Simulation summary

[r2SCAN + T-matrix and Boltzmann transport] 4H-SiC, Nb_C, 4H phase, Nb displaced from the quasi-cubic C site on relaxation, +1 charge state, without phonon-electron scattering, isotropic average (remark: this method missed its lab check on dopants that give free carriers; the defect's scattering is probably a little low; rough, as it's largely extrapolated to long waves): lattice thermal conductivity at 300 K (1e21 defects/cm³) = 49.4 W/(m K)